According to HSE06, O7RuY3 [Amm2, no. 38] has a computed smallest valence-to-conduction band separation at the same k-point of 2.50 eV.

At the r2SCAN level, MgNZr6 [P-1, no. 2] shows an ε″ (interband, 3 eV) of 12 and an ε″ (interband, 5 eV) of 7.2.

According to r2SCAN, CuGa4Rh3Y2 [P-4m2, no. 115] has a ρλ along the worst axis of 25.3 ×10⁻¹⁶ Ω m².

At the r2SCAN level, Ca3GaPt3 [Cmcm, no. 63] shows an E_f of -1.00 eV atom⁻¹.

At the r²SCAN+rVV10 level, C5H9N2O8Y [C2221, no. 20] shows a number of electrons in occupied 2p states per C atom of 2.0, a centre of gravity of the occupied C 2p states with respect to the top of the valence band of -5.51 eV, a number of electrons in occupied 2p states per O atom of 4.7 and a centre of gravity of the occupied O 2p states with respect to the top of the valence band of -2.58 eV.

According to r²SCAN shifted to the HSE06 gap, AsGePZn [Cc, no. 9] has a refractive index n for 589 nm light polarised nearly normal to the b–c plane of 3.89, a refractive index along the b axis at 589 nm of 3.93 and a refractive index at 5° from [001] at a wavelength of 589 nm of 4.01.

According to HSE06, F8MoRa2 [C2/m, no. 12] has a computed Eg of 2.27 eV.

At the r²SCAN+rVV10 level, BaIn2Se4 [I422, no. 97] shows a band-gap shift per unit pressure of -41.9 meV/GPa, a computed band-gap deformation potential dE_g/d ln V of 1.25 eV, a computed derivative of the smallest direct gap with respect to ln V of -0.89 eV and a bulk modulus (K) of 29.8 GPa.

At the r²SCAN+rVV10 level, Ba5Bi2P [C2/c, no. 15] shows a total spin magnetic moment with spin-orbit coupling of 0.97 μB per formula unit.

According to HSE06, Li3Co9O16 [P1] has a largest absolute integrated magnetization in any Co atomic sphere of 2.47 μB.

According to r2SCAN, InHf4N2S [P-6m2] has an asymmetry parameter η of the S EFG tensor of 0.00, a size of the S NMR quadrupolar coupling CQ of 8.87 MHz and a S NQR frequency ν_NQR (highest line) of 4.43 MHz.

According to r2SCAN, La2InF2 [I4/mmm] has a 400–700 nm absorption cross section per volume of a sphere in water in the small-particle limit of 18 μm²/μm³ and a 700–1350 nm absorption cross section per volume of a sphere in water in the small-particle limit of 9.1 μm²/μm³.

According to r2SCAN, IrMnRh2 [P4/mmm, no. 123] has an E_f of -0.23 eV atom⁻¹.

According to r²SCAN+rVV10 shifted to the HSE06 gap, C6H12CaO14P2 [P-1, no. 2] has a refractive index at 34° from [001] at a wavelength of 589 nm of 1.52, a 589 nm refractive index along an indicatrix axis inclined at 39° to a of 1.60 and a n(589 nm) at 17° from the b axis of 1.78.

According to HSE06, F8Mn3O [Cc, no. 9] has a largest absolute integrated magnetization in any Mn atomic sphere of 3.29 μB.

According to r2SCAN, LaIr2Sb2 [P4/nmm] has an electric field gradient Vzz at La of 1.97 ×10²¹ V/m², an asymmetry parameter η of the La EFG tensor of 0.00, a size of the La NMR quadrupolar coupling CQ of 9.82 MHz and a La NQR frequency ν_NQR (highest line) of 2.10 MHz.

According to r2SCAN, Mg2Pd8Ag [C2/m] has a ρλ along the worst axis of 17.3 ×10⁻¹⁶ Ω m².

According to r2SCAN, La2PtSi [Amm2, no. 38] has a computed electronic band gap Eg with SOC included of 0.00 eV.

According to r2SCAN, Am [Fm-3m] has a modulus of rigidity of 14.6 GPa, a Young's modulus (Y) of 36.3 GPa, a Poisson's ratio σ of 0.24, a density of 12 g/cm3, a bulk modulus (K) of 23.5 GPa and a universal elastic anisotropy index of 1.8. In experiments on it, the density is 13.65 g/cm³ (β, cubic). In experiments on Am (dhcp), the bulk modulus is 30 GPa (approximate, diamond anvil cell).

According to r²SCAN+U shifted to the HSE06 gap, FeMg2O6Sb [R3, no. 146] has a refractive index perpendicular to the c axis at 589 nm of 2.00 and a refractive index along the c axis at 589 nm of 1.98.

At the r2SCAN level, Pt6RhRu [C2/m, no. 12] shows a Fermi-level DOS including spin-orbit effects of 1.34 per eV per atom and a cohesive energy per atom with spin-orbit coupling (SOC) of 5.29 eV atom⁻¹.

According to r²SCAN+rVV10, Cl6KNaPa [P-31c, no. 163] has an energy above the convex hull of 6 meV per atom, a cohesive energy (E_coh) of 4.15 eV atom⁻¹, a density of 3.01 g/cm3 and an E_form (SOC) of -2.279 eV atom⁻¹.

According to r2SCAN, Al3CoY2 [R-3m, no. 166] has a mean Bader basin volume V_Bader of Y of 16.4 Å^3, a mean Bader basin volume V_Bader of Co of 21.2 Å^3 and a mean Bader basin volume V_Bader of Al of 20.0 Å^3.

According to HSE06, C8H11N3O4Zn [P-1, no. 2] has a computed smallest valence-to-conduction band separation at the same k-point of 4.16 eV and a computed electronic band gap Eg with SOC included of 4.16 eV.

According to r2SCAN, Mg2P6Pd21 [Fm-3m, no. 225] has an E_f of -0.56 eV atom⁻¹.

At the r²SCAN+rVV10 level, CaS4Sn2 [Ama2, no. 40] shows a hole effective mass along c of 0.62 m_e, a hole effective mass along the a axis of 0.63 m_e and a hole mass along the b-axis of 0.69 m_e.

At the r2SCAN level, CLaRu2Zn2 [P4/mmm, no. 123] shows a reflectivity at 450 nm of 47 %, a reflectivity at 550 nm of 49 %, a reflectivity at 633 nm of 50 % and a reflectivity at 650 nm of 51 %.

At the r2SCAN level, Heusler Au2InLa [Fm-3m, no. 225] shows a 400–700 nm absorption cross section per volume of a sphere in water in the small-particle limit of 30 μm²/μm³ and a 700–1350 nm absorption cross section per volume of a sphere in water in the small-particle limit of 3.1 μm²/μm³.

According to r2SCAN, ZrPdCuIn [F-43m] has a modulus of rigidity of 43.7 GPa, a Young's modulus (Y) of 119 GPa, a Poisson's ratio σ of 0.36, a density of 9.12 g/cm3, a bulk modulus (K) of 141 GPa and a universal elastic anisotropy index of 2.3.

At the r2SCAN level, BaIn9Sr2 [R-3m, no. 166] shows an electronic density of states at the Fermi level N(EF) of 0.50 per eV per atom.

At the r2SCAN level, F6KRbZr [P-31c, no. 163] shows an E_f of -3.64 eV atom⁻¹.

According to r²SCAN+rVV10, Fr5O6Pu [C2/m, no. 12] has a shortest Pu–O distance of 2.01 Å and a shortest Fr–O distance of 2.94 Å.